compound, case, method, remark, result
a-InGaZnO4 (6.9 OH/nm²), "O atom (in C3H10NOSn; bonded to H and Sn, and to Ga of the surface) of the adsorbed product of the step O-SnMe(NMe2)2* + H2O → O-SnMe(NMe2)(OH)* + HNMe2 (earlier: SnMe(NMe2)3 binds at O-H and loses NMe2 as HNMe2), areal coverage of 0.86 per square nanometer", HSE06 ΔSCF on r2SCAN+rVV10 geometries, "not checked against measurements; one small patch, and a learned potential made the glass; the surface is metastable, as it has a lower form; the product may have lower forms", O 1s core-level shift with respect to O bound to 2 H atoms in gaseous H2O -3.47 eV
Si(001)–HfSiO4 interface, O atom (bonded to 2 Hf at 1.92 to 1.93 Å with an angle of 135°; 1.2 Å from the defect's centre; 2.5 Å into the amorphous HfSiO4 from the interface) at an O vacancy (charge 0; 2.8 Å into the amorphous HfSiO4 from the interface) in a stack, r2SCAN ΔSCF on HSE06 geometries, atoms' shifts narrowly missed their lab check; one small model of the interface; includes a wider rearrangement of the stack; atoms move off their sites, O 1s CLS vs. the same atom with the defect absent -0.81 eV
a-HfO2/1L-WSe2 heterostructure, O atom (bonded to 4 Hf at 2.13 to 2.35 Å; 2.1 Å from the defect's centre; 6.3 Å into the amorphous HfO2 from the interface) at an O vacancy (charge +2; 4.2 Å into the amorphous HfO2 from the interface) in a stack, HSE06 ΔSCF on HSE06+D3(BJ) geometries, atoms' shifts narrowly missed their lab check; one small model of the interface; atoms move off their sites, O 1s CLS vs. the same atom with the defect absent 0.57 eV
hydroxylated m-HfO2(-111) slab with 2.3 singly coordinated and 2.3 bridge-bonded OH groups per nm² of surface, "O atom (in C8H19HfO3; bonded to H and Hf, and to Hf of the surface) of the adsorbed product of the step O-Hf(OtBu)3* + H2O → O-Hf(OH)(OtBu)2* + tBuOH (earlier: Hf(OtBu)4 binds at O-H and loses OtBu as tBuOH), areal coverage of 0.76 per square nanometer", HSE06 ΔSCF on r2SCAN+rVV10 geometries, not checked against measurements; the product may have lower forms, O 1s core-level shift with respect to O bound to 2 H atoms in gaseous H2O -2.51 eV